Computed values

SrLaCuN2 [Pnma] by r²SCAN -> formation energy -0.85 eV per atom
Zr4CoPd4Sn4 [P-43m] by r²SCAN -> formation energy -0.73 eV per atom
Mg3Mn2N4 [C2/m] by HSE06 -> formation energy -0.62 eV per atom
Y2ZnRuO6 [P21/c] by r²SCAN -> formation energy -2.59 eV per atom
Ti3Cu3Sb4 [P3m1] by r2SCAN+rVV10 -> formation energy -0.32 eV per atom
BiPaHfO6 [C2/m] by r²SCAN -> formation energy -3.10 eV per atom
TbTiVN4 [P4/nmm] by r²SCAN -> formation energy -1.33 eV per atom
Sr3RuSb3 [P-6m2] by r²SCAN -> formation energy -0.70 eV per atom
Be7BP3 [P2221] by r²SCAN -> formation energy -0.22 eV per atom
BaSr7Ti4Tc4O24 [Pmmm] by r²SCAN -> formation energy -2.94 eV per atom
Sn2VO4F [P21/c] by r2SCAN+rVV10 -> formation energy -2.18 eV per atom
Mn7Si2O18 [P42/mnm] by r2SCAN+U -> formation energy -2.08 eV per atom
Ba5Zr2P3 [I4/mmm] by r²SCAN -> formation energy -0.86 eV per atom
InTiO3 [P21/c] by r2SCAN+U -> formation energy -2.50 eV per atom
Hf2MnCo [Fm-3m] by r²SCAN -> formation energy -0.19 eV per atom
ordered CuTe0.2S0.8 [P-3m1] by r2SCAN+rVV10 -> formation energy -0.21 eV per atom